Simulation summary

When Ti2BiNaO6 in #123 is calculated with WC (remark: doubtful), the harmonic average of the effective mass of holes over crystal directions is 1.555 m₀.
When ordered Ge0.5Si0.5O2 in #46 (P = 6 GPa) is calculated with DFT (PBE), the computed smallest direct gap is 4.149 eV.
We ran DFT (PBE) on W2Ti2Si3Ge in Pmm2 (+1% biaxial strain in the (010) plane) and found that its density of states within about 0.2 eV of the Fermi energy is 0.426 states/eV per atom.
When Ni5Fe in #164 is calculated with DFT (r2SCAN), the magnetization M is 1.07 μB/atom.
We ran vdW-DF2 on HgPbSe2 in #187 (remark: doubtful: it includes the strain energy of another functional's geometry) and found that its ΔHf is -0.14 eV atom⁻¹.
We ran PBE+D2 on NbSi4C5 in #156 (remark: doubtful: it includes the strain energy of another functional's geometry) and found that its ΔHf is -0.10 eV atom⁻¹.
We ran HSE06@PBE on ZrSi2O6 in C222 (at 4.5 GPa) and found that its computed smallest direct gap is 7.081 eV.
When MnTiO3-I is calculated with DFT-LDA (remark: not the ground state), the computed electronic band gap is 0.57 eV.